First-principles data

When NiAuCo2In2 (space group P3m1) is calculated with PBE, the electronic DOS in a window of about ±0.2 eV centered on the Fermi energy is 0.793 states/eV per atom, the degree of spin polarisation around E$_F$ is -40.54 % and the maximum spin magnetic moment on a single atom is 0.946 μ_B.
We ran HSE03 on Cs$_2$CuAlBr$_6$ (space group Fm-3m, No. 225) and found that its calculated lowest direct bandgap is 1.298 eV.
When TiWCo$_6$ (space group P4/mmm, No. 123) is calculated with MACE-MPA-0 (machine-learned potential) (remark: without LO-TO splitting), the ω$_{max}$(Γ) is 274 1/cm.
When NbVGa$_6$ (space group C2/m, No. 12) is calculated with PBEsol, the lattice constant a is 9.357 Å, the unit cell dimension b is 3.741 Å, the c-axis length is 7.480 Å, the mass density is 7.782 g/cm^3, the average nearest-neighbour interatomic distance is 2.629 Å and the conventional-cell β is 113.6 degrees.